{"compound": "rock-salt ZrC", "space_group": "Fm-3m", "system": "-1.5% biaxial strain in the (110) plane", "method": "DFT-PBEsol", "lowest optical-branch frequency at the BZ center (negative for an imaginary mode) [cm^-1]": 437.5}
{"compound": "tetragonal LaTi2InC", "space_group": "P4/mmm", "system": "lattice parameters set to LaTi2AlC values", "method": "hybrid DFT (HSE06)", "remark": "doubtful", "lowest optical-branch frequency at the BZ center (negative for an imaginary mode) [cm^-1]": -53.36}